According to r²SCAN with HSE06 band edges, interstitial O in hexagonal La2O3 in P-3m1 (in the growth that favours it most) has a formation energy with Fermi level at valence band top (charge +2) of 0.60 eV. According to r2SCAN, Sr2Pt3CuAl4 in P-4m2 has a shear modulus of 22.3 GPa and a universal anisotropy index of 0.45. At the HSE06 + spin-orbit coupling level, holes in Cs2PbCl6 in Fm-3m shows a Seebeck coefficient at 300 K (doping 1e+18 per cm³) of 759 μV/K, a Seebeck coefficient at 300 K (doping 1e+19 per cm³) of 561 μV/K, a Seebeck coefficient at 300 K (doping 1e+20 per cm³) of 365 μV/K and a Seebeck coefficient at 300 K (doping 1e+21 per cm³) of 183 μV/K. At the r²SCAN + spin-orbit coupling level, tetragonal Zr4Fe in I4/m shows an orbital moments (spins along c, Fe) of 0.029 μB, an orbital moments (spins along a, Zr) of -0.010 μB and an orbital moments (spins along a, Fe) of 0.029 μB. According to r2SCAN, a-Ga–S (26 at.% Ga and 74 at.% S) has a static dielectric constant of 7.563. According to r²SCAN+rVV10, Tl3IrCl6 in P21/c has a field gradient Vzz (Ir) of 1.25 ×10²¹ V/m², a field gradient's asymmetry (Ir) of 0.92, a quadrupole coupling size (Ir) of 24.7 MHz and a highest NQR line (Ir) of 14.0 MHz. According to r2SCAN, tetragonal YPd4AuAl2 in I4/mmm has a field gradient Vzz (Au) of -24.1 ×10²¹ V/m², a field gradient's asymmetry (Au) of 0.00, a quadrupole coupling size (Au) of 319 MHz and a highest NQR line (Au) of 159 MHz. According to HSE06 + spin-orbit coupling, trigonal In4Sb2S9 in P-3c1 has a undoped Seebeck coefficient with scattering by density of states (900 K) of -589 μV/K.